DFT results

parallel bilayer of WSi2N4 in AbBcBbA AbBcBbA stacking, under 8 GPa of vertical compressive stress, atomic planes lettered upward, capitals mark anions by optB86b-vdW (remark: not checked against measurements) => energy (enthalpy) relative to AbBcBbA BcCaCcB stacking 216.22 meV per unit cell, interlayer spacing d (between the facing atomic planes) 2.983 Å